DFT results

We ran PET-OMAD-S (machine-learned potential) on hexagonal LaSeF (No. 187) (remark: without LO-TO splitting) and found that its highest Γ-point phonon frequency is 291 cm^-1.

When rhombohedral Na2MoBr6 (No. 148) is calculated with rVV10 (remark: without LO-TO splitting), the highest Γ-point phonon frequency is 220 cm^-1.